| formula | symmetry | functional | remark | lowest optical phonon at the zone centre (negative if imaginary) [cm⁻¹] |
|---|---|---|---|---|
| Sr2Ag6In | P-3m1 | PET-OMAD-S (machine-learned potential) | - | 62.44 |
| KRhSe₂ | P3̄m1 | GGA-PBEsol | - | 96.41 |
| Mg₂Y₃ | P4/mmm | PET-MAD-S 1.6 (machine-learned potential) | - | 52.23 |
| RhPt3Sb8 | R-3 | PET-OMat-S (machine-learned potential) | - | 77.65 |
| EuHg₃ | P6₃/mmc | r²SCAN | not the ground state | 15.96 |
| Na₄LiI₅ | Immm | GGA-PBEsol | - | -55.93 |
| Pt₄GaSn | P4/mmm | GGA-PBEsol | - | 77.42 |
| MgHfIr2 | P4/mmm | GGA-PBEsol | - | 125.5 |
| La₂Pd₆Sn | P3̄m1 | GGA-PBEsol | - | 75.24 |
| Ru2Ni | Cmcm | PET-OMat-S (machine-learned potential) | - | 145.6 |
| Sr4Mg3Ag | P4/mmm | PET-OMAD-S (machine-learned potential) | - | 47.07 |
| CaCu2Al | P63/mmc | GGA-PBEsol | - | 56.13 |
| Fe₃PtNi₂ | Cmmm | EAM (force field) | - | 124.8 |
| V2Al3 | P4/m | SevenNet-l3i5 (machine-learned potential) | - | 98.19 |
| YScPd | Pnma | GGA-PBEsol | - | 61.70 |
| VPd₅ | Cmmm | GGA-PBEsol | - | 123.8 |